{"compound": "KSn₂AsBr₂", "space_group": "P6̄m2", "system": "under +3.6% shear between [0001] and [112̄0]", "method": "rev-vdW-DF2", "strain energy [meV per atom]": 2.307, "shear stress τ [GPa]": 0.661}
{"compound": "AuBiSe₂", "space_group": "R3̄m", "method": "PBEsol", "E_f [eV/atom]": -0.1}
{"compound": "MnFeCo₄Ni₂", "space_group": "P3m1", "system": "-2% (0001) biaxial strain", "method": "PBEsol", "net magnetic moment μ [μB/atom]": 1.0}
{"compound": "CoPtNi2Si4", "space_group": "Pm", "method": "PBEsol", "electronic DOS in a window of about ±0.2 eV centered on the Fermi energy [states/eV per atom]": 0.273}
{"compound": "MgHg₃Zn₂S₆", "space_group": "P3m1", "system": "-2.25% strain applied along the [0001] axis", "method": "PBEsol", "strain energy [meV per atom]": 2.915, "σ (uniaxial, tension positive) [GPa]": -1.742}
{"compound": "HfTa₂WC₄", "space_group": "R3m", "method": "PET-MAD-S 1.6 (machine-learned potential)", "remark": "without LO-TO splitting", "ω_max(Γ) [cm-1]": 660}
{"compound": "Cu₂CoNi₉O₁₆", "space_group": "P4̄m2", "method": "PBE+U", "net magnetic moment μ [μB/atom]": 0.0}
{"compound": "Sr₄ScNbO₈", "space_group": "C2/m", "system": "+1% strain applied along the [010] axis", "method": "PBE", "V/N [Å³/atom]": 15}
{"compound": "Ag₅InAsO₆", "space_group": "P312", "method": "SevenNet-0 (machine-learned potential)", "lowest ω_opt(Γ) (< 0 if imaginary) [cm-1]": 11.14}
{"compound": "theta-aluminum(III) oxide", "system": "+1% strain applied along the [010] axis", "method": "rigid-ion Morse (force field)", "strain energy [meV per atom]": 0.854, "σ (uniaxial, tension positive) [GPa]": 2.993}
{"compound": "2H-tungsten(IV) selenide", "system": "+2.4% (0001) biaxial strain", "method": "GW (G₀W₀@PBE)", "remark": "doubtful", "calculated band gap [eV]": 1.4, "measured": "unstrained WSe2 (2H, P63/mmc): band gap = 1.2 eV (bulk, indirect)"}
{"compound": "Si2GeO6", "space_group": "C222", "system": "+2.25% biaxial strain in the (001) plane, other dimensions held", "method": "PBEsol", "remark": "doubtful", "hole conductivity effective mass (directional harmonic mean) [mₑ]": 2.857, "strain energy [meV per atom]": 10.44}